Calculated properties

[r2SCAN] β-NaFeO2-type LiGaSe2 (remark: signs depend on the cell's orientation): piezoelectric strain tensor component d15 = -6.2 pC/N, piezoelectric strain tensor component d24 = -2.6 pC/N, piezoelectric strain tensor component d31 = -0.8 pC/N, piezoelectric strain tensor component d32 = -2.5 pC/N, piezoelectric strain tensor component d33 = 2.4 pC/N